Simulation summary

According to r2SCAN0, tetragonal Ag1 Au1 Cd1 S4 Si1 (I4̄) has a calculated band gap of 2.64 eV.

According to SevenNet-l3i5 (machine-learned potential), trigonal Co2 Nb3 Pt1 Si3 (P3m1) has a bulk modulus of 164 GPa.

According to DFT (r2SCAN), orthorhombic Nb1 O6 Rb2 Ta1 (Imm2) ([010], [100] shear strain component = +3.38%) has a mean electron mass of 0.57 m_e.

At the PBEsol+D3(BJ) level, triclinic C₁₄N₂H₆SeO (P1) (remark: doubtful) shows a hole mass (harmonic mean over directions) of 0.525 m_e.